DFT results

PBEsol+D3 run on ordered Hg0.875Zn0.125Se0.375Te0.625 (Cm), neutral Hg monovacancy (V(Hg)) (site 2 of 7), 48-atom cell, from the pure elements (remark: doubtful: it includes the strain energy of another functional's geometry) finished: formation energy = 2.04 eV
MS0 run on skutterudite SrPt4Ge12, Si substitutional on Ge (Si(Ge)), 8.33% Si finished: electronic density of states near the Fermi level (within about 0.4 eV) = 0.453 states/eV per atom
r2SCAN+D3(BJ)-ATM run on ZrTi2VS8 (P-1) finished: electronic density of states near the Fermi level (within about 0.4 eV) = 0.269 states/eV per atom, spin polarisation in the vicinity of the Fermi level = 78.16 %, highest spin moment of any atom = 1.214 μB
HISS run on Cu14ZnGe (Amm2), neutral Cu monovacancy (V(Cu)) (site 3 of 7), 48-atom cell finished: electronic density of states near the Fermi level (within about 0.4 eV) = 0.218 states/eV per atom